LiI (#225) by r²SCAN+rVV10 -> highest vibrational frequency at Γ including longitudinal-transverse optical splitting 287 1/cm, LO(Γ) frequency 287 1/cm